Computed values

| compound | space group | system | theory | remark | result |
|---|---|---|---|---|---|
| SnBi2Sb2Te7 | P3m1 | - | GLLB-SC | - | directionally averaged hole effective mass (harmonic mean) 0.069 m₀ |
| ZnSiN2 | R3m | - | MS2 | - | directionally averaged hole effective mass (harmonic mean) 0.598 m₀ |
| ordered Hf0.5Zr0.5O2 | Pmmn, #59 | -0.8% strain applied along the [100] axis | DFT (PBEsol) | doubtful | directionally averaged hole effective mass (harmonic mean) 1.171 m₀ |
| YGaAl2N4 | C2/m, #12 | - | DFT (LDA) | - | directionally averaged hole effective mass (harmonic mean) 0.465 m₀ |
| YScAl2N4 | Cm | - | rSCAN | - | directionally averaged hole effective mass (harmonic mean) 0.534 m₀ |
| SbB5N6 | Cm | on the lattice of AlB5N6 | rev-vdW-DF2 | - | directionally averaged hole effective mass (harmonic mean) 0.746 m₀ |
| MgZn2Te3 | P-4m2 | - | DFT (PBE) | - | directionally averaged hole effective mass (harmonic mean) 0.292 m₀ |
| ordered CuTa0.5Nb0.5O3 | R3, #146 | - | DFT (PBE) | doubtful | directionally averaged hole effective mass (harmonic mean) 2.165 m₀ |
| WSeTe | P63mc, #186 | +2% strain applied along the [11-20] axis | TASK | - | directionally averaged hole effective mass (harmonic mean) 0.778 m₀ |
| Li4TaBiNb2O12 | R3 | -3% uniaxial strain along [0001] | r2SCAN+D3(BJ) | doubtful | directionally averaged hole effective mass (harmonic mean) 6.887 m₀ |
| Pb2SiSe4 | P21/c, #14 | biaxial ε_∥ = -1.5%, (001) plane | DFT (r2SCAN) | - | directionally averaged hole effective mass (harmonic mean) 0.418 m₀ |
| ordered W0.5Mo0.5S1.75Se0.25 | Pm, #6 | biaxial ε_∥ = -1.6%, (001) plane | PBE+D3(BJ) | - | directionally averaged hole effective mass (harmonic mean) 0.806 m₀; E_strain 8.542 meV per atom; average in-plane stress (σ_xx + σ_yy)/2 (tensile > 0) -4.799 GPa |
| ordered In0.5Ga0.5S | P-6m2, #187 | - | DFT (r2SCAN) | - | directionally averaged hole effective mass (harmonic mean) 0.406 m₀ |
| AlB3P4 | Imm2, #44 | - | DFT (r2SCAN) | doubtful | directionally averaged hole effective mass (harmonic mean) 0.448 m₀ |
| bixbyite In2O3 | Ia-3, #206 | biaxial ε_∥ = -1%, (001) plane | DFT (r2SCAN) | doubtful | directionally averaged hole effective mass (harmonic mean) 3.473 m₀ |
| ordered In0.25Ga0.75N | Pm, #6 | - | MS2 | - | directionally averaged hole effective mass (harmonic mean) 0.275 m₀ |
| ordered Ga0.8Al0.2N | I-4m2, #119 | biaxial ε_∥ = +1.5%, (100) plane | DFT (PBE) | - | directionally averaged hole effective mass (harmonic mean) 0.395 m₀; E_strain 6.050 meV per atom; average in-plane stress (σ_xx + σ_yy)/2 (tensile > 0) 5.628 GPa |
| monoclinic WO3 | P21/c, #14 | - | DFT (PBEsol) | doubtful | directionally averaged hole effective mass (harmonic mean) 1.875 m₀ |
| MgZnO2 | Pmc21 | +0.8% uniaxial strain along [100] | DFT (r2SCAN) | doubtful | directionally averaged hole effective mass (harmonic mean) 1.158 m₀ |
| Ga2AlP3 | P3m1, #156 | - | DFT (PBEsol) | - | directionally averaged hole effective mass (harmonic mean) 0.242 m₀ |
| InAl5P6 | Cm | - | PBE+D3(BJ) | - | directionally averaged hole effective mass (harmonic mean) 0.407 m₀ |
| Lu2CdSe4 | Fd-3m | +1.5% biaxial strain in the (110) plane | DFT (PBE) | - | directionally averaged hole effective mass (harmonic mean) 0.276 m₀; E_strain 3.758 meV per atom; average in-plane stress (σ_xx + σ_yy)/2 (tensile > 0) 1.318 GPa |
| Ag2In2IClBr2 | P4mm | - | DFT (PBE) | - | directionally averaged hole effective mass (harmonic mean) 0.797 m₀; elastic constant C11 22.04 GPa; elastic constant C12 13.15 GPa; elastic constant C13 1.07 GPa; elastic constant C33 2.12 GPa |
| Cs3HI2 | P4/mmm | - | DFT (LDA) | - | directionally averaged hole effective mass (harmonic mean) 1.674 m₀ |
| Li2SbNbO6 | R-3, #148 | under uniaxial strain of +2% in the [11-20] direction, other dimensions fixed | DFT (r2SCAN) | - | directionally averaged hole effective mass (harmonic mean) 2.172 m₀ |
| WMo3S7Se | P3m1 | +2% biaxial strain in the (0001) plane, other dimensions held | vdW-DF-C09 | doubtful: the gap is so narrow that the bands may be inverted | directionally averaged hole effective mass (harmonic mean) 0.787 m₀ |
| Na2WO4 | Fd-3m | - | DFT (PBEsol) | - | directionally averaged hole effective mass (harmonic mean) 4.588 m₀ |
| CdSnSi2O6 | C2/c | -2.4% biaxial strain in the (001) plane | DFT (r2SCAN) | - | directionally averaged hole effective mass (harmonic mean) 1.332 m₀; E_strain 9.361 meV per atom; average in-plane stress (σ_xx + σ_yy)/2 (tensile > 0) -4.772 GPa |
| proustite Ag3AsS3 | - | biaxial ε_∥ = -3.6%, (0001) plane | DFT (r2SCAN) | - | directionally averaged hole effective mass (harmonic mean) 0.555 m₀; E_strain 5.517 meV per atom; average in-plane stress (σ_xx + σ_yy)/2 (tensile > 0) -1.098 GPa |
| InAl2PAs2 | Imm2 | - | PBE+D4 | - | directionally averaged hole effective mass (harmonic mean) 0.193 m₀ |
| ordered ZnSn0.5Ge0.5O3 | R3, #146 | under uniaxial strain of +3% in the [0001] direction, other dimensions fixed | DFT (PBEsol) | - | directionally averaged hole effective mass (harmonic mean) 2.149 m₀; E_strain 7.598 meV per atom; uniaxial tensile stress (negative in compression) 8.060 GPa |
| ordered Ga0.6Al0.4N | I-4m2, #119 | - | DFT (PBE) | - | directionally averaged hole effective mass (harmonic mean) 0.523 m₀ |